According to RPBE-D3//r2SCAN+rVV10, Hf(NMe2)4 adsorbed on bare rutile GeO2(110) (coverage 0.93 × 10¹⁴ cm⁻², molecular state) (remark: not checked against measurements; depends on the slab's thickness; at best metastable, as a reacted form is lower in r2SCAN+rVV10) has an adsorbate binding energy Eb (more negative = stronger binding) of -1.85 eV.
At the RPBE-D3//r2SCAN+rVV10 level, MoO2Cl2 adsorbed on AlN(10-10), with one F on each top Al and one H on each top N (coverage 1.08 per nm², intact) (remark: not checked against measurements) shows an adsorbate binding energy Eb (more negative = stronger binding) of -0.64 eV.
According to optB88-vdW//rev-vdW-DF2, CH₃ on the (111) surface of iridium precovered with 7.8 chlorine atoms per nm² (lateral cell area: 1.03 nm²) (remark: the same calculation in rev-vdW-DF2 missed its lab check on clean surfaces; the layer rearranges into a higher form than its reference, and a lower one may exist; the search may have missed a lower arrangement of the layer) has an adsorption energy ΔE_ads (exothermic negative) of -1.75 eV and a coverage-induced change in adsorption energy from the clean surface (positive if weaker) of 0.45 eV.
According to rev-vdW-DF2, a Co(CO)₄ adsorbate on Si-terminated CoSi₂(111) bearing 8.1 Cl atoms nm⁻² (lateral cell area: 1.12 nm²) (remark: this method missed its lab check on clean surfaces; the surface itself rearranges) has an adsorption energy ΔE_ads (exothermic negative) of -0.34 eV.
According to HSE06-D3//r2SCAN+rVV10, adsorbed PH₃ on β-Si₃N₄(0001) with surface Si–H and NH densities of 6.0 and 6.0 nm⁻² (coverage 0.67 × 10¹⁴ cm⁻², molecular state) (remark: not checked against measurements) has an adsorbate binding energy Eb (more negative = stronger binding) of -0.36 eV.
According to ωB97M-V//r2SCAN+rVV10, CoCp(CO)2 adsorbed on a free monolayer of MoS2, with one top S in 16 missing (coverage 0.72 × 10¹⁴ cm⁻², molecular state) (remark: not checked against measurements; at best metastable, as a reacted form is lower in r2SCAN+rVV10) has an adsorbate binding energy Eb (more negative = stronger binding) of -0.68 eV.
According to RPBE//rev-vdW-DF2, atomic Cl adsorbed on Si-terminated Mo3Si(110) precovered with 8.9 Si per nm² (1.35 nm² cell) (remark: the same calculation in rev-vdW-DF2 missed its lab check on clean surfaces) has an adsorption energy ΔE_ads (exothermic negative) of -3.17 eV and a coverage-induced change in adsorption energy from the clean surface (positive if weaker) of -0.29 eV.
According to RPBE//rev-vdW-DF2, Si2Cl6 adsorbed on Si-terminated C54-TiSi2(111) precovered with 13.2 F per nm² (1.36 nm² cell) (remark: the same calculation in rev-vdW-DF2 missed its lab check on clean surfaces; the surface itself rearranges; the layer rearranges into a lower form than its reference; the layer has a lower arrangement that the search missed; the search may have missed a lower arrangement of the layer; may include a further rebuilding of the surface; the layer is metastable) has an adsorption energy ΔE_ads (exothermic negative) of 0.31 eV and a coverage-induced change in adsorption energy from the clean surface (positive if weaker) of -0.07 eV.
At the RPBE//rev-vdW-DF2 level, O₂* on CH₂CHCH₂-precovered Rh(211), 2.8 CH₂CHCH₂ nm⁻² (lateral cell area: 1.07 nm²) (remark: the same calculation in rev-vdW-DF2 missed its lab check on clean surfaces) shows an adsorption energy ΔE_ads (exothermic negative) of -1.02 eV.
According to r2SCAN+rVV10, EtOH adsorbed on bare TiC(100) (coverage 0.82 per nm², intact) (remark: this method missed its lab check) has an adsorbate binding energy Eb (more negative = stronger binding) of -0.87 eV.
At the rev-vdW-DF2 level, SiH₃CH₃/PtSi(011) (b < a < c setting, Si-terminated) with 5.1 F/nm² preadsorbed (lateral cell area: 1.58 nm²) (remark: this method missed its lab check on clean surfaces; it may split as it lands) shows an adsorption energy ΔE_ads (exothermic negative) of -0.40 eV.
According to RPBE//rev-vdW-DF2, Al(C₂H₅)Br₂ adsorbed on Al-terminated D023-ZrAl₃(110) (remark: the same calculation in rev-vdW-DF2 missed its lab check) has an adsorption energy ΔE_ads (exothermic negative) of -1.09 eV and an energy of formation from Al(s), HBr(g), CH₄(g) and H₂(g) of -1.59 eV.
At the RPBE-D3//r2SCAN+rVV10 level, ZnEt2 adsorbed on GaN(10-10), with one F on each top Ga and one H on each top N (coverage 1.01 × 10¹⁴ cm⁻², molecular state) (remark: not checked against measurements) shows an adsorbate binding energy Eb (more negative = stronger binding) of -0.68 eV.
At the optB88-vdW//rev-vdW-DF2 level, AlH(CH₃)I adsorbate on Al/Cu-terminated η2-CuAl(001) slab (axes b < c < a) (remark: the same calculation in rev-vdW-DF2 missed its lab check) shows an adsorption energy ΔE_ads (exothermic negative) of -2.24 eV and an energy of formation from Al(s), CH₄(g), HI(g) and H₂(g) of -2.34 eV.
At the optB88-vdW//rev-vdW-DF2 level, AlH3(N(CH3)3) adsorbed on Mo(110) precovered with 3.6 N(CH3)2 per nm² (lateral cell area: 1.12 nm²) (remark: the same calculation in rev-vdW-DF2 missed its lab check on clean surfaces; the layer rearranges into a higher form than its reference, and a lower one may exist; it may split as it lands) shows an adsorption energy ΔE_ads (exothermic negative) of -2.20 eV.
According to RPBE//rev-vdW-DF2, SiCl₄ on Si-terminated tetragonal WSi₂(112) with 14.5 preadsorbed F atoms per nm² (lateral cell area: 1.24 nm²) (remark: the same calculation in rev-vdW-DF2 missed its lab check on clean surfaces; the surface itself rearranges; the layer rearranges into a lower form than its reference; the layer has a lower arrangement that the search missed; may include a further rebuilding of the surface) has an adsorption energy ΔE_ads (exothermic negative) of 0.18 eV and a coverage-induced change in adsorption energy from the clean surface (positive if weaker) of -0.05 eV.
At the RPBE-D3//r2SCAN+rVV10 level, ClF3 adsorbed on bare wurtzite ZnO(10-10) (coverage 0.75 per nm², intact) (remark: not checked against measurements; at best metastable, as a reacted form is lower in r2SCAN+rVV10) shows an adsorbate binding energy Eb (more negative = stronger binding) of -1.82 eV.
According to r2SCAN+rVV10//rev-vdW-DF2, RuF₅ adsorbed on CsCl-type RuSi(110), Ru/Si termination, Si precoverage 14.4 nm⁻² (lateral cell area: 0.97 nm²) (remark: the same calculation in rev-vdW-DF2 missed its lab check on clean surfaces; an adsorbed state may be short-lived; it may split as it lands) has an adsorption energy ΔE_ads (exothermic negative) of -5.37 eV.
At the r2SCAN+rVV10 level, CO adsorbed on Ge(100)-(2×1), with one SH and one H on each dimer, and every SH on the same side of the row (coverage 0.78 per nm², intact) (remark: not checked against measurements) shows an adsorbate binding energy Eb (more negative = stronger binding) of -0.14 eV.
At the r2SCAN+rVV10//rev-vdW-DF2 level, Ru(EtCp)2 adsorbed on Ru(10-15) precovered with 5.9 O per nm² (1.69 nm² cell) (remark: the same calculation in rev-vdW-DF2 missed its lab check on clean surfaces; the layer rearranges into a higher form than its reference, and a lower one may exist; an adsorbate's ring lies on the surface, and has nearly left its metal; an adsorbed state may be short-lived; the search may have missed a lower arrangement of the layer) shows an adsorption energy ΔE_ads (exothermic negative) of -2.39 eV and a coverage-induced change in adsorption energy from the clean surface (positive if weaker) of 1.25 eV.
According to optB88-vdW//rev-vdW-DF2, a NbF₅ adsorbate on Si-terminated NbSi₂(101̄2) bearing 9.8 H atoms nm⁻² (lateral cell area: 1.53 nm²) (remark: the same calculation in rev-vdW-DF2 missed its lab check on clean surfaces; it may split as it lands) has an adsorption energy ΔE_ads (exothermic negative) of -0.66 eV.
According to rev-vdW-DF2, I(ads) on NiSi₂(111) (Si termination, Ni precoverage 15.6 nm⁻²) (lateral cell area: 1.15 nm²) (remark: this method missed its lab check on clean surfaces) has an adsorption energy ΔE_ads (exothermic negative) of -2.90 eV and a coverage-induced change in adsorption energy from the clean surface (positive if weaker) of -0.39 eV.
At the r2SCAN+rVV10 level, aniline adsorbed on α-quartz SiO2(10-10) with 7.6 vicinal silanols per nm² (coverage 0.76 × 10¹⁴ cm⁻², molecular state) (remark: this method missed its lab check) shows an adsorbate binding energy Eb (more negative = stronger binding) of -0.78 eV.
At the RPBE-D3//r2SCAN+rVV10 level, clean InAs(110) with adsorbed PH₃ (coverage 0.64 × 10¹⁴ cm⁻², molecular state) (remark: the same calculation in r2SCAN+rVV10 missed its lab check) shows an adsorbate binding energy Eb (more negative = stronger binding) of -0.52 eV.